Computed values

formula & case & functional & remark & IR intensity per cell from the dynamic dipole normal to the surface [km/mol] \\
\hline
dimerized Si(100)-(2×1) slab with one Si–NH2 and one Si–H bond per dimer (all Si–NH2 on the same side of the row) & band of the Hf-N stretch of NH bonded to Hf and Si (mixed with the skeletal bend at Si bonded to N and three Si; one mode per cell) at the reacting site after the step N-H* + HfCl4 → N-HfCl3* + HCl, in-plane cell area of 1.2 nm² & PBEsol & not checked against measurements; the product may have lower forms & 0.1 \\
a-SiO2 with OSi(CH3)3 and OH surface densities of 2.1 and 2.1 nm⁻² & band of the antisymmetric Si-O stretch of O bonded to two Si (the 2nd highest in wavenumber of 3 such; one mode per cell), in-plane cell area of 1.5 nm² & r²SCAN+rVV10 & not checked against measurements; one small patch, and a learned potential made the glass & 200 \\
β-Si3N4(0001) with 6.0 NH2 and 6.0 NH per nm² & band of the skeletal bend at CH bonded to two C and Hf (mixed with the skeletal bend at Hf bonded to five C and three N; bend of CH bonded to two C and Hf; the higher in wavenumber of 2 such; 2 modes per cell) at the reacting site after the step N-H* + HfCp(NMe2)3 → N-Hf(C5H5)(NMe2)2* + HNMe2, 1.5 nm² cell & r²SCAN+rVV10 & not checked against measurements; the product may have lower forms & 0.1 \\
dimerized Ge(100)-(2×1) slab with one Ge–OH and one Ge–H bond per dimer (all Ge–OH on the same side of the row) & band of the skeletal bend at Ge bonded to three Ge and O (mixed with the Hf-O stretch of OH bonded to Ge and Hf; antisymmetric Hf-Cl stretch of Cl bonded to Hf; one mode per cell) at the reacting site after the step O-H* + HfCl4 → O-HfCl3* + HCl, in-plane cell area of 1.3 nm² & PBEsol & not checked against measurements; the product may have lower forms & 1.3 \\